Simulation summary

Formula; Space group; System; Theory; Remark; Result
two-atom system of uncharged Rb and Os in free space; -; lowest-energy electronic state found; scalar-relativistic r2SCAN; -; "relative energy E_rel of the second-lowest vs. the lowest electronic configuration found at 2 Å 0.19 eV; relative energy E_rel of the second-lowest vs. the lowest electronic configuration found at 2.2 Å 0.21 eV; relative energy E_rel of the second-lowest vs. the lowest electronic configuration found at 2.4 Å 0.23 eV; relative energy E_rel of the second-lowest vs. the lowest electronic configuration found at 2.6 Å 0.18 eV"
Si4O5N2 on (001)-oriented Si; -; "N atom (bonded to 4 Si at 1.79 to 2.02 Å; 5.9 Å from the defect's centre; 1.7 Å into the amorphous Si4O5N2 from the interface) at a Si vacancy (charge 0; 1.8 Å into the Si from the interface) in a stack"; HSE06; "one small model of the interface; atoms move off their sites"; ground-state IAO charge of N -1.03 e
hexagonal wurtzite AlN having Be on 18.8% of its cation sites and compensating vacancies on 6.25% of its N sites; -; relaxed lattice parameters and positions (zero stress), one Al39Be9N45 SQS, no configurational averaging; PBEsol; the same calculation in r2SCAN+rVV10 missed its lab check; thickness coupling coefficient kt² 7.7 %
Si(100)-2×1 with the dangling bond of every dimer atom saturated by one F; -; "etch step (*Si)2(*SiF)SnF + HF(g) → (*Si)(*SiF)SnF2 + *SiH (HF breaking the Sn-Si back bond; Sn in place of the reacting Si atom), 1.18 nm² slab model"; HSE06-D3(BJ)//r2SCAN+rVV10 with a ωB97M-V cluster correction; r2SCAN+rVV10 missed its lab check on barriers; "activation energy from the adsorbed state 1.90 eV; ΔETS vs. isolated reactants 1.31 eV; reverse barrier height 1.12 eV"
gas-phase reaction SiCl3OC(CH3)(CHC(CH3)(O)) → CH3C(O)CHCCH2 + SiCl3OH; -; -; ωB97M(2)//PBE0-D3(BJ); not checked against measurements; enthalpy of reaction at 298 K 129.0 kJ/mol
gaseous BH(OiPr); -; name: hydrido(isopropoxo)boron; ωB97X-D3(BJ); -; "centre-to-ligand B–H distance 1.206 Å; B–O separation 1.325 Å; H–B–O interatomic angle 122 degrees"
bixbyite In2O3; Ia-3; Mg on In's site next to a vacancy of O, in its lowest form at each charge; DD-r2SCAN; "its two charges lie on unlike sites or axes; not checked against measurements"; "(+2/+1) CTL above the VBM 0.64 eV; pressure coefficient of the (+2/+1) transition level relative to the valence band maximum -10 meV/GPa; pressure coefficient of the (+2/+1) transition level relative to the conduction band, as depth below the CBM 46 meV/GPa"
pristine (001) facet of C54-type TiSi2; -; "surface Ti atom (bonded to 7 Si, and to O of the adsorbate; 0.1 Å above the adsorbate-free surface's top heavy atom) beside intact adsorbed AlMe2(OiPr), θ = 0.64 nm⁻²"; r2SCAN ΔSCF on r2SCAN+rVV10 geometries; "its lab check passed, but had no case like this; the thin slab distorts; the surface is metastable, as it has a lower form; its calibration, in a metal, may not carry over; a bond of the surface opens"; EB(Ti 2p3/2) (EF = 0, calibrated to one experimental line) 454.17 eV